First-principles data

formula  system  theory  remark  length of the shortest adsorbate-to-surface Si-N bond [angstrom]
SiH3(NMe2) adsorbed on bare cubic TaN(100), distorted  coverage 0.65 per nm², intact  rev-vdW-DF2  the thin slab distorts; the surface is metastable, as it has a lower form  1.76